First-principles data

Within HSE03, a neutral vacancy on the Na sublattice (VNa) in Na2LiRh3O6 (C2/m, #12) (36-atom cell) is found to have a calculated largest gap near E_F of 2.581 eV, a calculated E_gap (HOMO-LUMO) of 0.000 eV, a total spin magnetic moment of the cell of 1 Bohr magnetons and a highest spin moment of any atom of 0.146 Bohr magnetons.